| compound | space group | functional | r2SCAN gap without the coupling [eV] |
|---|---|---|---|
| monoclinic TlAgHfS3 | #11 | r²SCAN | 1.38 |